{"compound": "Sc₄C₃P", "space_group": "R-3m", "method": "r²SCAN", "bulk modulus [GPa]": 135}
{"compound": "V4Fe7RhSi4", "space_group": "P-43m", "method": "MACE-MPA-0 (machine-learned potential)", "bulk modulus [GPa]": 298}
{"compound": "Mg₃Zr₄Al", "space_group": "P4/mmm", "method": "r²SCAN", "bulk modulus [GPa]": 81}
{"compound": "C₆H₆N₂O₂Se", "space_group": "P-1", "method": "rVV10", "bulk modulus [GPa]": 15}
{"compound": "SiSb₄Se₇", "space_group": "P-3m1", "method": "BEEF-vdW", "bulk modulus [GPa]": 18}
{"compound": "Li3SbSSe3", "space_group": "R3m", "method": "r²SCAN", "bulk modulus [GPa]": 9}
{"compound": "C6H12N4O8Ge", "space_group": "P-1", "method": "rVV10", "bulk modulus [GPa]": 12}
{"compound": "Mg₄Pd₃Cd", "space_group": "R-3m", "system": "in the unit cell of Mg₄Pd₃Zn", "method": "GGA-PBEsol", "bulk modulus [GPa]": 107}
{"compound": "Hf₃V₃GeSi₂", "space_group": "P-62m", "method": "r²SCAN", "bulk modulus [GPa]": 147}
{"compound": "C₅H₅I₃GaN", "space_group": "P2₁/c", "system": "in the unit cell of C₅H₅Br₃GaN", "method": "r²SCAN+D3(BJ)", "bulk modulus [GPa]": 23}
{"compound": "Ga₄As₃Bi", "space_group": "P-43m", "method": "PET-OMAD-S (machine-learned potential)", "bulk modulus [GPa]": 55}
{"compound": "In₃Ga₂As₂Sb₃", "space_group": "Cm", "method": "PET-OMAD-S (machine-learned potential)", "bulk modulus [GPa]": 48}
{"compound": "AlB₄P₃As₂", "space_group": "R3m", "method": "GFN1-xTB (tight binding)", "bulk modulus [GPa]": 127}
{"compound": "Co₅Ga₆", "space_group": "Immm", "method": "PET-OMat-S (machine-learned potential)", "bulk modulus [GPa]": 150}
{"compound": "Sn₄C₂TeSe", "space_group": "P-6m2", "method": "GGA-PBEsol", "bulk modulus [GPa]": 83}
{"compound": "Zr3Pt4Sb2As2", "space_group": "I-42m", "method": "MACE-MPA-0 (machine-learned potential)", "bulk modulus [GPa]": 113}
{"compound": "Mo₂CrTaN₄", "space_group": "P-3m1", "method": "GGA-PBEsol", "bulk modulus [GPa]": 369}
{"compound": "NaInSnF₆", "space_group": "P312", "method": "GGA-PBEsol", "bulk modulus [GPa]": 23}
{"compound": "Zn₅Sc₃", "space_group": "Cmmm", "method": "PET-OMAD-S (machine-learned potential)", "bulk modulus [GPa]": 78}
{"compound": "Cs₂PF₆", "space_group": "Fm-3m", "method": "GGA-PBEsol", "bulk modulus [GPa]": 17}
{"compound": "Rh₄Ru₅", "space_group": "I4/mmm", "method": "PET-OMat-S (machine-learned potential)", "bulk modulus [GPa]": 273}
{"compound": "Cu₆AlSn", "space_group": "P-6m2", "system": "in the unit cell of Cu₆InSn", "method": "SevenNet-l3i5 (machine-learned potential)", "bulk modulus [GPa]": 84}
{"compound": "CrFe₅Al₂", "space_group": "I4/mmm", "method": "PET-OMat-S (machine-learned potential)", "bulk modulus [GPa]": 164}
{"compound": "Fe₄CoMn₃B₄", "space_group": "Amm2", "method": "PET-OMat-S (machine-learned potential)", "bulk modulus [GPa]": 141}